Calculated properties

Task: estimate the r2SCAN result for tavorite VPO₄F.
Answer: highest spin magnetic moment among all atomic sites 1.009 Bohr magnetons

Q: What does BEEF-vdW give for the (110) surface of Co2AlSi (Fm-3m) (3.9 Å film)?
A: The net spin moment is 0.00 μB per atom.

Task: estimate the PET-OMAD-S (machine-learned potential) result for Sc₄CS₃ (Cmmm).
Answer: average volume per atom 16.0 Å3/atom

Task: estimate the AM05 result for As substituting for S (site 4 of 4) in CdZn5S4Te2 (P3m1) (1 in 16) (remark: doubtful: it includes the strain energy of another functional's geometry).
Answer: ΔE_sub 2.27 eV